Within PBEsol on rescaled r2SCAN geometries, cleavage through a sheet of Au on Ir sites in the (111) plane of Ir (Fm-3m) (3.91 Au per nm² or 1 per 4 primitive cells of the plane, neutral cell, cut between atomic planes 2.22 Å apart) (remark: the same calculation in r2SCAN missed its lab check) is found to have an E_seg per Au atom (bulk → relaxed cleavage surface, negative values weaken cohesion) of -1.38 eV and a change in relaxed work of separation ΔW_sep/W_sep,0 relative to the pure crystal of -16.4 %.